Calculated properties

## α-CoI2 (P-3m1)
RPBE results
remark: it relaxed far from the starting structure
a: 4.120 Å
unit-cell parameter c: 8.473 Å
observed: a = 3.97, c = 6.66 Å (CdI2 type (C6))